Calculated properties

When FeMn2Ge3 [Cmmm] is calculated with r²SCAN, the atomic volume is 14.9 A^3/atom. When CuNi2Sc3 [P-3m1] is calculated with HSE06, the atomic volume is 16.2 A^3/atom.